AlNb4N5 (#12) by optB88-vdW -> calculated E_gap 0.0 eV
cesium hexaiodotellurate(IV) (#225) by PBEsol -> calculated E_gap 1.1 eV; vs lab value: optical gap = 1.59 eV (approximate, UV-visible diffuse reflectance)